adsorbed CH₃NH on Si-terminated NiSi₂(111) by RPBE//rev-vdW-DF2 (remark: the same calculation in rev-vdW-DF2 missed its lab check) => formation energy (against CH4(g), NH3(g) and H2(g)) 0.69 eV